Computed values

Formula; Space group; Case; Method; Surface energy [J/m2]
ordered CdS0.6Te0.4 (100); #44; film thickness 8.6 Å; r2SCAN+D3(BJ)-ATM; 0.42